Computed values

a-In–Ga–Zn–O with cation ratio In:Ga:Zn = 3:2:1, In atom (bonded to 5 O; 3.91 Å from the defect) at interstitial H (charge -1; as H on metal; nearest metals Ga at 1.6 Å, Zn at 1.8 Å, Ga at 2.9 Å, Ga at 3.2 Å and In at 3.4 Å)
functional: r2SCAN
remark: such values missed their lab check, which had only other elements; a learned potential made the glass; usually not the lowest form at this charge
nuclear quadrupole interaction constant C_Q(¹¹⁵In): 205 MHz
asymmetry η_Q of the quadrupole coupling tensor: 0.85

non-crystalline SiCN hydrogenated to 21 at.% H (cell formula Si₄₆N₃₂C₂₆H₂₈), reaction Si-H + H2 → Si-H + H2 of one molecule with one Si-H bond, at a representative 1.49 Å Si–H bond, with the attacked Si coordinated by 1 H, 2 N and 1 C, and the leaving H by 1 Si
functional: transition-state theory on r2SCAN+rVV10
remark: not checked against measurements; the glass is a bond-switching model; other bonds change too; no tunnelling or back reaction
base-10 logarithm of the ZPE-inclusive rate prefactor in s⁻¹ at 25 °C: 9.8
base-10 logarithm of the ZPE-inclusive rate prefactor in s⁻¹ at 400 °C: 9.6
base-10 logarithm of the ZPE-inclusive rate prefactor in s⁻¹ at 900 °C: 9.4